Simulation summary

## Ni-Mo-Al compound NiMoAl₁₀ in P312, (0001) in-plane biaxial strain of -0.5%
PBE results
cell volume per atom: 15 Å^3/atom

## WMo₂Si₆ (tungsten molybdenum silicide) in C222, -0.8% uniaxial deformation along [001]
r2SCAN results
cell volume per atom: 13 Å^3/atom

## Sc₆YN₇ (scandium yttrium nitride) in R-3m
PET-OMAD-S (machine-learned potential) results
remark: without LO-TO splitting
ω_max(Γ): 650 cm⁻¹

## Cs₂LiBiCl₆ (cesium lithium bismuth chloride) in Fm-3m, at p = 4 GPa
PBEsol results
a: 10.06 Å
mass per unit volume: 4.528 g/cm^3
mean NN distance: 2.651 Å
average of the 6 shortest interatomic distances from the Li site: 2.394 Å

## IrPt₂PdSi₄ (iridium platinum palladium silicide) in Pm, +3% uniaxial deformation along [001]
MACE-MPA-0 (machine-learned potential) results
cell volume per atom: 15 Å^3/atom

## LiCdCoF₆ (lithium cadmium cobalt fluoride) in P-31c, ferromagnetically ordered
HSE03 results
magnetic moment: 0.4 Bohr magnetons per atom

## 4H-SnSe₂
LDA results
isotropic shear modulus μ (Hill approximation): 22.10 GPa
E_Hill: 55.64 GPa
elastic modulus C11: 113.7 GPa
elastic modulus C12: 33.54 GPa
elastic modulus C13: 21.20 GPa
elastic modulus C33: 33.31 GPa

## CoNiSi₄ (cobalt nickel silicide) in P4/mmm, at p = 6 GPa
LDA results
cell volume per atom: 12 Å^3/atom

## HfZr₂TiO₈ (hafnium zirconium titanium oxide) in C222
r2SCAN results
cell volume per atom: 13 Å^3/atom

## CaPt5 in P6/mmm
PBEsol results
computed bandgap: 0.0 eV

## PtNi in R-3m, on the lattice of PtCu
optB88-vdW results
magnetic moment: 0.5 Bohr magnetons per atom
measured: unstrained PtNi (disordered, Fm-3m): saturation moment per atom 0.25 μB (disordered, vibrating sample magnetometer)

## Al₆Sb₅Bi in P-4m2
optB88-vdW results
conduction-band effective mass: 0.06 m_0

## Al₂PBi in R3m
LDA results
cell volume per atom: 25 Å^3/atom

## Zr-Ni-Au-In compound ZrNiAuIn in P4mm
SCAN results
remark: doubtful: it includes the strain energy of another functional's geometry
ΔHf: -0.4 eV per atom

## Cs₂HgTe₂ (cesium mercury telluride) in Pbam
PET-MAD-S 1.6+D3(BJ) (machine-learned potential) results
frequency of the lowest Γ-point optical mode (negative values denote imaginary frequencies): 22.37 cm⁻¹

## Mo4SeS7 in Cm, +1.5% biaxial strain in the (001) plane
MACE-MPA-0+D3(BJ) (machine-learned potential) results
cell volume per atom: 18 Å^3/atom

## Cs₂LiGaI₆ (cesium lithium gallium iodide) in P4/mmm
SevenNet-l3i5 (machine-learned potential) results
remark: without LO-TO splitting
ω_max(Γ): 155 cm⁻¹

## V-Al-Sn compound V₁₂AlSn₃ in Pmmm
PBE results
cell volume per atom: 15 Å^3/atom

## WZ GaAs, (10-10) in-plane biaxial strain of +1%
PBE results
strain energy per atom: 1.931 meV/atom
mean in-plane stress (negative in compression): 1.268 GPa

## cassiterite (SnO₂), strained +2.25% in shear between [100] and [001]
PBE+SOC results
computed minimum vertical band gap: 0.689 eV
measured: unstrained SnO2 (rutile, P42/mnm): band gap 3.7 eV (0 K)

## InN (indium nitride) in P-6m2
rev-vdW-DF2 results
ΔHf: 0.5 eV per atom
measured: InN (P63mc): formation enthalpy -17 kJ/mol, or -0.09 eV/atom

## HfZrTi2O8 in C222, -2% uniaxial strain along [010]
PBEsol results
strain energy per atom: 2.166 meV/atom
uniaxial stress (tension positive): -2.558 GPa

## VCrP8 in C2
TPSS results
computed bandgap: 0.0 eV

## Mn-Fe-Pt-Al compound MnFePt₄Al₂ in R-3m
PET-OMat-S (machine-learned potential) results
elastic modulus C11: 205.4 GPa
elastic modulus C12: 174.4 GPa
elastic modulus C13: 130.8 GPa
elastic modulus C33: 258.0 GPa
elastic modulus C44: -20.24 GPa